- Zn3S2Se (Cc): HSE06@PBE calculated band gap E_g 3.2 eV
- Co3Te4 (Fd-3m), biaxially strained by +3% in the (001) plane, cell otherwise fixed: DFT (PBE) magnetization M 0.1 μ_B/atom
- WC-type MoN (P-6m2), -2% [1-100] uniaxial strain: DFT (PBE) calculated band gap E_g 0.0 eV; vs measured: unstrained MoN (phase not stated): band gap = 0 eV (a metal, no gap)
- Au2O3 (Fdd2), +2.4% [001] uniaxial strain: AM05 electron effective mass m* 0.98 m_e